Compound; Case; Functional; Remark; Result
polar Pca2₁ orthorhombic ZrO2; (001) film at 0% biaxial strain; PBEsol; not checked against measurements; "tr(ε^S)/3 (static, relative) 26.4; out-of-plane static dielectric constant at fixed strain 27.4; ⟨ε∞⟩ 5.52; static relative permittivity εr along the long axis a at constant strain 22.7; constant-strain static dielectric constant, b-axis component 29.0; static relative permittivity εr along the polar c-axis at constant strain 27.4"
SrTiO3 (perovskite, 4 f.u.) with 1 Sc-for-Ti and 1 Ta-for-Ti substitutions; lowest arrangement found, stress-free, space group P1, pseudocubic axes a ≤ b ≤ c, single domain at 0 K and fixed strain; LDA; "the same calculation in r2SCAN+rVV10 missed its lab check; a very soft mode makes the permittivity uncertain along one axis; functionals disagree over twofold along one direction; functionals disagree on how polar it is; the cell is polar, so this may be a frozen ferroelectric's response; omits the quantum motion that keeps real SrTiO3 non-polar"; "orientationally averaged static dielectric constant 196; static dielectric constant along a 211; εb(0) 307; static k value in the c direction 68.2"
tetragonal (P42/nmc) ZrO2 with Y on 6.25% of the cation sites and compensating vacancies on 1.56% of the O sites; clamped to the polar phase's (111) plane at -1% biaxial strain, in its own lowest orientation, one quasi-random Zr30Y2O63 cell; LDA; the same calculation in r2SCAN+rVV10 missed its lab check; "tr(ε^S)/3 (static, relative) 35.6; clamped static out-of-plane κ for a fourfold axis about 55° to the film normal 38.0; lowest principal clamped static permittivity ε^S 23.3; median principal value of the static relative permittivity tensor, constant strain 36.6; largest principal static dielectric constant at fixed strain 46.8"
zinc-doped ZrO2, monoclinic P21/c polymorph, 3.12% cation-site substitution, 1.56% of O sites vacant as compensation; stress-free, one quasi-random Zr31ZnO63 cell; PBEsol; -; "tr(ε^S)/3 (static, relative) 20.5; lowest principal clamped static permittivity ε^S 17.0; median principal value of the static relative permittivity tensor, constant strain 21.4; largest principal static dielectric constant at fixed strain 23.0"